DFT results

L10 PtNi (P4/mmm, No. 123), (1 1 0) face, slab thickness = 5.7 Å by WC (remark: doubtful: it includes the strain energy of another functional's geometry) => surface energy 2.60 J/m2
rock salt lutetium monosulfide (Fm-3m, No. 225), (0 0 1) face, slab thickness = 5.3 Å by GGA-PBEsol => surface energy 0.65 J/m2
Al2SrSi2 (P-3m1, No. 164), (11-20) face, slab thickness = 8.4 Å by GGA-PBEsol => surface energy 0.88 J/m2
wurtzite zinc sulphide, (10-10) face, slab thickness = 9.8 Å by GGA-PBEsol => surface energy 0.48 J/m2
BiInAg2Li4 (R3m, No. 160), (11-20) face, slab thickness = 4.6 Å by MACE-MPA-0 (machine-learned potential) => surface energy 0.52 J/m2
Sn4GeS3Te2 (R3m, No. 160), (0 1 0) face, slab thickness = 6.2 Å by MACE-MPA-0 (machine-learned potential) => surface energy 0.27 J/m2
NiCoIrSi6 (Imm2, No. 44), (1 0 0) face, slab thickness = 3.8 Å by GGA-PBEsol => surface energy 1.70 J/m2
HfTiSi4 (Amm2), (010) surface, 7.2 Å film by GGA-PBE => surface energy 1.90 J/m2
MgO (magnesium oxide) (Fm-3m, No. 225), (0 0 1) face, slab thickness = 4.3 Å by LDA (VWN) (remark: doubtful: it includes the strain energy of another functional's geometry) => surface energy 1.24 J/m2; vs measured: surface energy 1.2 J/m² (rock-salt, (001) face)
BaSrO2 (P4/mmm), (110) surface, 8.0 Å film by revPBE => surface energy 0.43 J/m2
chalcopyrite SnMgAs2 (I-42d, No. 122), (1 1 0) face, slab thickness = 8.6 Å by r²SCAN => surface energy 0.66 J/m2
ZnMgO2 (P3m1, No. 156), (11-20) face, slab thickness = 9.9 Å by PET-MAD-S 1.6 (machine-learned potential) => surface energy 1.35 J/m2
InSc4N5 (C2/m, No. 12), (1 0 0) face, slab thickness = 13.8 Å by MACE-MPA-0+D3(BJ) (machine-learned potential) => surface energy 3.43 J/m2
FeTaO4 (iron(III) tantalate) (P21/c, No. 14), (0 0 1) face, slab thickness = 5.1 Å by r²SCAN (remark: not the ground state) => surface energy 1.19 J/m2
TiSiO4 (Pmc21), (010) surface, 15.3 Å film by LDA (remark: doubtful: it includes the strain energy of another functional's geometry) => surface energy 1.56 J/m2
Cu2SrSb2 (P4/nmm, No. 129), (1 0 0) face, slab thickness = 9.0 Å by GGA-PBEsol => surface energy 0.71 J/m2
cubic gallium antimonide, (1 1 0) face, slab thickness = 17.1 Å by MACE-MPA-0 (machine-learned potential) => surface energy 0.43 J/m2
Zn2NbZr (Amm2, No. 38), (0 1 0) face, slab thickness = 9.5 Å by optB88-vdW (remark: doubtful: it includes the strain energy of another functional's geometry) => surface energy 1.86 J/m2
LaSO (Cmce, No. 64), (1 1 0) face, slab thickness = 13.4 Å by GGA-PBEsol => surface energy 0.97 J/m2
fluorite cadmium fluoride (Fm-3m, No. 225), (1 1 1) face, slab thickness = 6.3 Å by GGA-PBE => surface energy 0.32 J/m2
NiFeMn (I4mm, No. 107), (1 0 0) face, slab thickness = 3.6 Å by GGA-PBEsol => surface energy 3.03 J/m2
NbTiGe2Si2 (C2, No. 5), (1 0 0) face, slab thickness = 4.3 Å by GGA-PBE => surface energy 1.40 J/m2
Al2Sc2YN5 (C2/m, No. 12), (1 0 0) face, slab thickness = 18.4 Å by GGA-PBE => surface energy 2.61 J/m2
ZrN (P63/mmc), (10-10) surface, 8.2 Å film by rVV10 (remark: doubtful: it includes the strain energy of another functional's geometry) => surface energy 2.27 J/m2